DFT results

According to a tunnelling model on r²SCAN (VASP, relaxed, spin orbit: False), the boron impurity occupying silicon site 1 in plane 3, surrounded by 4 Si, at an amorphous Hf0.50Si0.50 contact on silicon (sample 1) has a log10 of the contact resistivity in Ω cm² of -9.29.
According to a tunnelling model on r²SCAN (VASP, relaxed), the tin impurity occupying silicon site 1 in plane 5, surrounded by 4 Si, at an amorphous Ti0.50Si0.50 contact on silicon (sample 1) has a log10 of the contact resistivity in Ω cm² of -9.34.
According to a tunnelling model on HSE06 (VASP, unrelaxed), the selenium impurity occupying silicon site 1 in plane 1, surrounded by 4 Si, at an amorphous Pt0.50Si0.50 contact on silicon (sample 1) has a log10 of the contact resistivity in Ω cm² of -9.25.
According to a tunnelling model on r²SCAN (VASP, relaxed), Sb-doped a-Ni0.50Si0.50/Si contact sample 4 (dopant on Si site 1, layer 1, coordination: 1 Ni + 3 Si) has a log10 of the contact resistivity in Ω cm² of -9.06.
According to a tunnelling model on r²SCAN (VASP, relaxed, spin orbit: False), interstitial In in the amorphous film of an a-Ti0.50Si0.50/Si contact (site 2, 1 Ti and 6 Si neighbors, sample 4) has a log10 of the contact resistivity in Ω cm² of -8.64.
At the a tunnelling model on r²SCAN (VASP, relaxed, spin orbit: False) level, a substitutional antimony impurity at the a-Ti0.50(Si,Ge)0.50-on-Si0.5Ge0.5 contact (sample 16, atomic plane 5, Si site 1, first shell of 3 Ge and 1 Si) shows a log10 of the contact resistivity in Ω cm² of -9.43.
According to a tunnelling model on HSE06 + SOC, the boron impurity occupying silicon site 1 in plane 3, surrounded by 4 Si, at an amorphous Ti0.50Si0.50 contact on silicon (sample 21) has a log10 of the contact resistivity in Ω cm² of -9.31.
At the a tunnelling model on HSE06 + SOC level, Se for Si in the film (site 3, with 6 Ti and 1 Si as neighbours) at a contact of amorphous Ti0.50Si0.50 on Si, wide sample 8 shows a log10 of the contact resistivity in Ω cm² of -8.94.
At the a tunnelling model on r²SCAN (VASP, relaxed) level, sample 11 of the a-Ti0.50(Si,Ge)0.50/Si0.5Ge0.5 contact stack with P in place of Si in the amorphous layer (site 4, coordination shell of 2 Ti, 1 Ge and 2 Si) shows a log10 of the contact resistivity in Ω cm² of -8.72.
At the a tunnelling model on r²SCAN (VASP, relaxed, spin orbit: False) level, In-doped a-Mo0.33Si0.67/Si contact sample 1 (dopant on Si site 4, layer 2, coordination: 1 Mo + 2 Si) shows a log10 of the contact resistivity in Ω cm² of -8.87.
According to a tunnelling model on HSE06 + SOC, Se replacing Si at site 5, coordinated by 7 Ti and 1 Ge, in the amorphous layer of an a-Ti0.50(Si,Ge)0.50/Si0.5Ge0.5 contact (sample 21) has a log10 of the contact resistivity in Ω cm² of -8.72.
At the a tunnelling model on HSE06 + SOC level, Ga_Si in the film at the a-Ti0.50Si0.50/Si interface (sample 2, site 5, neighbors: 6 Ti, 3 Si) shows a log10 of the contact resistivity in Ω cm² of -8.09.
At the a tunnelling model on r²SCAN (VASP, relaxed) level, the arsenic impurity occupying silicon site 1 in plane 3, surrounded by 4 Si, at an amorphous Ti0.33Si0.67 contact on silicon (sample 1) shows a log10 of the contact resistivity in Ω cm² of -9.42.
According to a tunnelling model on r²SCAN (VASP, relaxed), substitutional B on Ge site 3, coordinated by 1 Ti, 2 Ge and 1 Si, in atomic layer 1 of the Si0.5Ge0.5/amorphous Ti0.33(Si,Ge)0.67 interface (sample 2) has a log10 of the contact resistivity in Ω cm² of -9.04.
According to a tunnelling model on r²SCAN (VASP, relaxed), the in-film Sb-on-Si substitution with 4 Ti and 3 Si neighbours at the a-Ti0.50Si0.50-on-Si contact (site 10, wide sample 10) has a log10 of the contact resistivity in Ω cm² of -9.17.
According to a tunnelling model on HSE06 (our DFT code, unrelaxed), P for Si in the film (site 11, with 8 Ti and 1 Si as neighbours) at a contact of amorphous Ti0.50Si0.50 on Si, sample 14 has a log10 of the contact resistivity in Ω cm² of -9.18.
At the a tunnelling model on HSE06 (VASP, unrelaxed) level, Sn for Si in plane 1 (site 1, with 3 Ti, 2 Ge and 1 Si as neighbours) at a contact of amorphous Ti0.62(Si,Ge)0.38 on Si0.5Ge0.5, sample 3 shows a log10 of the contact resistivity in Ω cm² of -8.63.
According to a tunnelling model on HSE06 + SOC, substitutional Ga on Si site 3 (2 Ge and 2 Si neighbours) in plane 2 of the a-Ti0.50(Si,Ge)0.50/Si0.5Ge0.5 contact (wide sample 6) has a log10 of the contact resistivity in Ω cm² of -9.15.
At the a tunnelling model on r²SCAN (VASP, relaxed, force limit: 0.01) level, the gallium impurity occupying silicon site 1 in plane 3, surrounded by 4 Si, at an amorphous Zr0.50Si0.50 contact on silicon (sample 3) shows a log10 of the contact resistivity in Ω cm² of -9.19.
According to a tunnelling model on r²SCAN (VASP, relaxed), the In-for-Ge substitution at plane 3, site 5 (2 Ge + 2 Si coordination) in wide sample 7 of the a-Ti0.50(Si,Ge)0.50-on-Si0.5Ge0.5 contact has a log10 of the contact resistivity in Ω cm² of -9.24.
According to a tunnelling model on r²SCAN (VASP, relaxed), the Ge-site Al impurity in the amorphous overlayer of Ti0.33(Si,Ge)0.67/Si0.5Ge0.5 contact sample #4 (site #4, neighbors Ti ×2, Ge ×3, Si ×1) has a log10 of the contact resistivity in Ω cm² of -8.90.
According to a tunnelling model on r²SCAN (VASP, relaxed, k points: 4), P for Si in plane 3 (site 1, with 4 Si as neighbours) at a contact of amorphous Co0.50Si0.50 on Si, sample 3 has a log10 of the contact resistivity in Ω cm² of -9.41.
According to a tunnelling model on HSE06 + SOC, S replacing Si in atomic layer 5 of the interface between amorphous Ti0.50(Si,Ge)0.50 and Si0.5Ge0.5 (site 4, coordinated to 4 Si, wide sample 5) has a log10 of the contact resistivity in Ω cm² of -9.19.
At the a tunnelling model on r²SCAN (VASP, relaxed) level, a substitutional sulfur dopant at the amorphous-Ti0.50Si0.50-on-Si contact (wide sample 4, atomic layer 1, Si site 6, neighbouring atoms: 4 Ti and 3 Si) shows a log10 of the contact resistivity in Ω cm² of -9.19.
At the a tunnelling model on HSE06 + SOC (our DFT code) level, As for Ge in the film (site 17, with 5 Ti, 1 Ge and 3 Si as neighbours) at a contact of amorphous Ti0.50(Si,Ge)0.50 on Si0.5Ge0.5, wide sample 3 shows a log10 of the contact resistivity in Ω cm² of -8.84.
According to a tunnelling model on r²SCAN (VASP, relaxed), Al-doped a-Ti0.50Si0.50/Si contact sample 10 (dopant on Si site 3, layer 1, coordination: 2 Ti + 3 Si) has a log10 of the contact resistivity in Ω cm² of -8.77.
At the a tunnelling model on r²SCAN (VASP, relaxed, force limit: 0.01) level, the antimony impurity occupying silicon site 1 in plane 2, surrounded by 4 Si, at an amorphous Co0.50Si0.50 contact on silicon (sample 4) shows a log10 of the contact resistivity in Ω cm² of -9.31.
According to a tunnelling model on r²SCAN (VASP, relaxed, cutoff ev: 520, force limit: 0.015), C for Si in plane 1 (site 1, with 1 Ti and 4 Si as neighbours) at a contact of amorphous Ti0.50Si0.50 on Si, wide sample 10 has a log10 of the contact resistivity in Ω cm² of -9.11.